DFT results

strontium trisulfide(100) surface (Aea2, No. 41), 16.9 Å film by rSCAN => VBM depth below vacuum 4.66 eV
Ta$_{2}$VN$_{3}$ (R32, No. 155) by DFT (LDA) => enthalpy of formation -1.84 eV atom⁻¹
In$_{3}$BiTe$_{4}$ (I4/mmm, No. 139) by hybrid DFT (HSE06) (remark: doubtful: it includes the strain energy of another functional's geometry) => enthalpy of formation -0.28 eV atom⁻¹
Fe$_{6}$PtNi$_{2}$(100) surface (C2/m, No. 12), 10.5 Å film by DFT (PBEsol) => average nearest-neighbour interatomic distance 2.455 Å, film thickness (nucleus to nucleus) 9.769 Å, shortest nearest-neighbor distance 2.378 Å
GaAlBAs3 (Imm2), (100) surface, 7.5 Å film by vdW-DF3-opt2 (remark: doubtful: it includes the strain energy of another functional's geometry) => E$_{surf}$ 0.82 J/m^2
Co$_{21}$B$_{6}$Sn$_{2}$ (Fm-3m, No. 225), Mn-for-Co substitution (12-fold site), 1 in 21 by DFT (PBEsol) => lattice parameter along the a axis 10.41 Å, ⟨d$_{NN}$⟩ (dopant site, 12-fold coordination) 2.471 Å, per-atom volume change ΔV/V$_{0}$ -0.647 %
SbSeCl (C2/m), sheet, 2 layers by HISS => electron effective mass m* 0.27 m_e
ZrNb2MoS8 (P3m1), neutral Mo-on-S antisite (site 4 of 8), 36-atom cell, from the pure elements by r2SCAN+rVV10 (remark: doubtful: a label or description may not fit the structure that was computed) => E$_{form}$ 3.71 eV
Al$_{7}$As$_{2}$Sb$_{5}$ (P1, No. 1), neutral Sb monovacancy (site 4 of 5), 42-atom cell by BLYP (remark: doubtful) => net spin magnetic moment per cell 0.044 μ_B, maximum local spin moment 0.002 μ_B
CuAsO4 (C2/c), N substituting for O (site 2 of 2), 3.12% N by hybrid DFT (HSE06) => lattice parameter along the a axis 7.655 Å, length of lattice vector b 6.025 Å, c 7.289 Å, ⟨d$_{NN}$⟩ (dopant site, 2-fold coordination) 1.835 Å, per-atom volume change ΔV/V$_{0}$ 0.063 %
CdRh2O4 (I41/amd) by DFT (PBEsol) => computed largest spacing between adjacent energy levels near the Fermi level 0.735 eV, computed highest occupied to lowest unoccupied eigenvalue gap 0.735 eV
MnAgIn$_{2}$Se$_{3}$S (Cm, No. 8) by DFT (PBEsol) => computed electronic band gap 0.00 eV